Simulation summary

1. ScGe2TaO6 (space group Amm2): MACE-MPA-0 (machine-learned potential) energy of formation -2.41 eV/atom
2. Pb3 Se2 Sn1 Te2 (space group #6): GGA-PBEsol (remark: doubtful: it includes the strain energy of another functional's geometry) energy of formation -0.37 eV/atom
3. ordered Ga0.2Al0.8As (space group #44): PBE+D2 (remark: doubtful: it includes the strain energy of another functional's geometry) energy of formation -0.43 eV/atom
4. Cd1 Cl4 Pb1 (space group #123): LDA energy of formation -1.17 eV/atom